We ran DFT (PBEsol) on cubic Co<sub>3</sub>NiSi<sub>8</sub> [Pm-3m] (+4.5% (110) biaxial strain) and found that its electron-phonon coupling constant λ is 0.448 and its electrons' mean free path at 300 K is 8.928 nm.

When orthorhombic MoRu<sub>3</sub> [Pmmn] is calculated with DFT (r2SCAN), the electron-phonon coupling constant λ is 0.716 and the electrons' mean free path at 300 K is 3.622 nm.

We ran DFT (PBEsol) on orthorhombic Mo<sub>2</sub>NiB<sub>2</sub> (molybdenum nickel boride) [Immm] and found that its electron-phonon coupling constant λ is 0.233 and its electrons' mean free path at 300 K is 7.938 nm.

We ran DFT (PBEsol) on orthorhombic La<sub>2</sub>AlSi<sub>2</sub> [Immm] (fixed La<sub>2</sub>InSi<sub>2</sub> cell) and found that its electron-phonon coupling constant λ is 0.929 and its electrons' mean free path at 300 K is 3.158 nm.

We ran DFT (r2SCAN) on HfTaGe [Ima2] and found that its electron-phonon coupling constant λ is 0.363 and its electrons' mean free path at 300 K is 5.285 nm.

When FeSi-type PtAl is calculated with DFT (r2SCAN), the electron-phonon coupling constant λ is 0.140 and the electrons' mean free path at 300 K is 18.81 nm.

When orthorhombic TiNiSi<sub>2</sub> [Pmn2<sub>1</sub>] is calculated with DFT (r2SCAN), the electron-phonon coupling constant λ is 0.276 and the electrons' mean free path at 300 K is 6.398 nm.

We ran DFT (r2SCAN) on cubic W<sub>7</sub>Ge [Pm-3] and found that its electron-phonon coupling constant λ is 0.503 and its electrons' mean free path at 300 K is 5.608 nm.

We ran DFT (r2SCAN) on cubic TiV<sub>2</sub>Ir [F-43m] and found that its electron-phonon coupling constant λ is 0.231 and its electrons' mean free path at 300 K is 9.493 nm.

We ran DFT (r2SCAN) on TaW2Nb [Pm] and found that its electron-phonon coupling constant λ is 0.423 and its electrons' mean free path at 300 K is 10.04 nm.

When orthorhombic AuAg [Pmma] is calculated with DFT (PBEsol), the electron-phonon coupling constant λ is 0.160 and the electrons' mean free path at 300 K is 36.59 nm.

When orthorhombic CaYPt<sub>2</sub> [Amm2] is calculated with DFT (r2SCAN), the electron-phonon coupling constant λ is 0.200 and the electrons' mean free path at 300 K is 13.98 nm.

When cubic Cu (copper) [Fm-3m] (+3.6% shear deformation between [001] and [110]) is calculated with DFT (PBEsol), the electron-phonon coupling constant λ is 0.121 and the electrons' mean free path at 300 K is 40.72 nm. In the lab, unstrained Cu (Fm-3m) shows an electron–phonon coupling constant of 0.13 (tunnelling).

We ran DFT (r2SCAN) on orthorhombic Ti<sub>4</sub>C<sub>3</sub>O [Cmmm] and found that its electron-phonon coupling constant λ is 0.377 and its electrons' mean free path at 300 K is 7.822 nm.

We ran DFT (r2SCAN) on fluorite-type cobalt disilicide (+3% biaxial strain parallel to (110), zero out-of-plane strain) and found that its electron-phonon coupling constant λ is 0.449 and its electrons' mean free path at 300 K is 8.966 nm.

When monoclinic HfTa<sub>2</sub>VC<sub>2</sub> [Pm] (fixed TiTa<sub>2</sub>VC<sub>2</sub> cell) is calculated with DFT (r2SCAN), the electron-phonon coupling constant λ is 0.191 and the electrons' mean free path at 300 K is 11.85 nm.

When cubic Ti<sub>6</sub>PtAu [Pm-3] (fixed Ti<sub>6</sub>PtIn cell) is calculated with DFT (PBEsol), the electron-phonon coupling constant λ is 0.444 and the electrons' mean free path at 300 K is 2.931 nm.

When cubic MgIrAgIn [F-43m] is calculated with DFT (r2SCAN), the electron-phonon coupling constant λ is 0.349 and the electrons' mean free path at 300 K is 14.05 nm.

When PtCoO<sub>2</sub> delafossite (+4.5% shear deformation between [1-100] and [11-20]) is calculated with DFT (r2SCAN), the electron-phonon coupling constant λ is 0.075 and the electrons' mean free path at 300 K is 58.05 nm.

We ran DFT (r2SCAN) on LaScNiCu [Amm2] and found that its electron-phonon coupling constant λ is 0.571 and its electrons' mean free path at 300 K is 2.988 nm.

When cubic Mo<sub>6</sub>PtGa [Pm-3] is calculated with DFT (r2SCAN), the electron-phonon coupling constant λ is 0.443 and the electrons' mean free path at 300 K is 4.119 nm.

We ran DFT (r2SCAN) on tetragonal BaSrTa<sub>2</sub>O<sub>6</sub> [P4/mmm] (+2.4% shear deformation between [001] and [110]) and found that its electron-phonon coupling constant λ is 0.237 and its electrons' mean free path at 300 K is 15.41 nm.

When cubic Cd<sub>4</sub>LaY [F-43m] is calculated with DFT (r2SCAN), the electron-phonon coupling constant λ is 0.632 and the electrons' mean free path at 300 K is 3.901 nm.

We ran DFT (r2SCAN) on cubic Lu<sub>3</sub>SnC [Pm-3m] and found that its electron-phonon coupling constant λ is 0.276 and its electrons' mean free path at 300 K is 7.237 nm.